Computed values

Within DFT-PBE, K2OsF5Br (No. 107) (remark: doubtful) is found to have a d_avg (F site to first-shell neighbours) of 1.962 Å.